HSE06 run on ferroelectric LiNbO3 in R3c finished: calculated widest gap near the Fermi level = 5.029 eV, calculated gap between filled and empty levels = 5.029 eV [observed: band gap 4.19 eV (ultraviolet reflectivity)]
r2SCAN+D3(BJ)-ATM run on Te2As2S in P-1, no. 2, 2D sheet, 1 layer thick finished: electron affinity = 4.79 eV
r²SCAN run on intermetallic Sc3Fe8Ga in Cm, no. 8, substitutional Co impurity at the Fe site (Co_Fe) (site 1 of 4), sublattice concentration 1/24 finished: lattice constant a = 8.558 Å, lattice constant b = 4.940 Å, lattice constant c = 8.534 Å, mean distance from the doped site to its 6 nearest neighbours = 2.443 Å, change in volume per atom = -0.302 %
r²SCAN run on intermetallic Pt5Cu in C2/m, no. 12, (100) slab, t_film = 11.6 Å finished: mean distance to the nearest neighbour = 2.673 Å, distance between the film's outermost nuclei = 9.562 Å, shortest distance between two atoms = 2.644 Å
MEAM (force field) run on intermetallic Pt3Cu2 in P-3m1, no. 164 finished: lowest optical phonon at the zone centre (negative if imaginary) = 40.79 cm⁻¹
LDA run on Cd2InVAs4 in I-4, Mo substituting for V, 1 in 4 (remark: doubtful: it includes the strain energy of another functional's geometry) finished: substitution energy = 0.72 eV
MACE-MPA-0 (machine-learned potential) run on intermetallic YSc2Pd4In in R-3m, no. 166, substitutional Hf impurity at the Y site (Hf_Y), sublattice concentration 1/4 finished: substitution energy = 0.16 eV
HSE12 run on Co4Ga3Ge in P4/mmm, (110) surface, 4.0 Å film (remark: doubtful: it includes the strain energy of another functional's geometry) finished: surface energy = 0.51 J/m2
LDA run on phosphorus in Amm2, no. 38, neutral monovacancy (V_P) (site 3 of 4), 24-atom host supercell, chemical potentials taken from the elemental phases (remark: doubtful: it includes the strain energy of another functional's geometry) finished: formation energy = 1.86 eV
PBEsol run on barium palladium germanide (BaPd2Ge) in R-3m, no. 166 finished: elastic Debye temperature = 202.2 K
PBEsol run on intermetallic Pt3Sn4 in C2/m, no. 12, (001) slab, t_film = 10.8 Å finished: calculated band gap = 0.00 eV
HSE06 run on ScNi2Ge3 in I4/mmm finished: density of states within about 0.4 eV of the Fermi level = 0.379 states/eV per atom
PBEsol run on ScAlGe in C2/m, (100) surface, 8.2 Å film finished: surface energy = 1.11 J/m2
r2SCAN-L run on strontium iridium tin antimonide (Sr2Ir4SnSb3) in P-4m2, no. 115 finished: density of states within about 0.4 eV of the Fermi level = 0.557 states/eV per atom
r2SCAN+rVV10 run on potassium iron molybdenum oxide (KFeMo2O8) in P-3, no. 147, neutral Mo vacancy (V_Mo), 36-atom host supercell, chemical potentials taken from the elemental phases finished: formation energy = 11.40 eV
HSE06 run on indium tin oxide (In2Sn2O7) in C2/m, no. 12 finished: density = 5.857 g/cm³, mean distance to the nearest neighbour = 1.983 Å, lattice constant a = 6.618 Å, lattice constant b = 9.347 Å, lattice constant c = 5.388 Å, β of the conventional cell = 99.93 °
PET-OMat-S (machine-learned potential) run on BaPtZn in P63/mmc, (11-20) surface, 6.6 Å film finished: surface energy = 0.59 J/m2
LDA run on H2HgNCl in Pmma (remark: doubtful: it includes the strain energy of another functional's geometry) finished: formation energy = -0.56 eV/atom
HSE06 run on tantalum nickel germanide (TaNiGe) in Pnma, no. 62, (100) slab, t_film = 12.4 Å (remark: doubtful: it includes the strain energy of another functional's geometry) finished: surface energy = 2.96 J/m2
HSE06 run on intermetallic Ag3ZnIn8, (111)-cut slab, roughly 11 Å in thickness, outermost In sites occupied by Ga finished: density of states within about 0.2 eV of the Fermi level = 0.355 states/eV per atom
SCAN+rVV10 run on intermetallic Ag3In5Sn in Cm, no. 8, neutral Ag vacancy (V_Ag) (next to 2 Ag, 6 In and 2 Sn), 27-atom host supercell, chemical potentials taken from the elemental phases (remark: doubtful: it includes the strain energy of another functional's geometry) finished: formation energy = -0.01 eV
r2SCAN+rVV10 run on intermetallic MoNi2Al in P4/mmm, no. 123 finished: calculated band gap = 0.00 eV
r²SCAN run on orthorhombic magnesium metasilicate perovskite, substitutional Hf impurity at the Mg site (Hf_Mg), sublattice concentration 1/8 (remark: doubtful: it includes the strain energy of another functional's geometry) finished: substitution energy = 5.73 eV
r²SCAN run on calcium iron oxide (Ca3FeO4) in Pm-3m, no. 221 finished: largest spin moment on one atom = 3.659 μB
MS-PBEl run on intermetallic Pt7Pd2 in P-31m, no. 162, (0001) slab, t_film = 20.3 Å (remark: doubtful: it includes the strain energy of another functional's geometry) finished: surface energy = 1.64 J/m2
PBEsol+D3(BJ) run on AlGeTe3 in P-31m, sheet, 2 layers finished: ionization potential = 5.17 eV
PBEsol run on Hf4ZrC2N3 in C2/m, no. 12, (100) slab, t_film = 18.6 Å finished: work function = 3.78 eV
HSE06 run on Sc3Cu3SiGe2 in P-62m, no. 189 finished: calculated band gap = 0.00 eV
MACE-MPA-0 (machine-learned potential) run on iron silicide (Fe5Si) in P-3m1, no. 164, (10-10) slab, t_film = 6.8 Å finished: surface energy = 2.61 J/m2
r²SCAN run on intermetallic LaNiCuGa in R3m, no. 160, (11-20) slab, t_film = 6.3 Å finished: surface energy = 1.26 J/m2
PET-OMat-S (machine-learned potential) run on intermetallic Ca2Ag3AlSn4 in C222, no. 21, substitutional Pb impurity at the Sn site (Pb_Sn) (site 3 of 3), sublattice concentration 1/12 finished: substitution energy = 0.57 eV
r²SCAN run on Hf3Zr3In in P63/m, neutral B interstitial, 28-atom cell finished: density of states within about 0.4 eV of the Fermi level = 0.858 states/eV per atom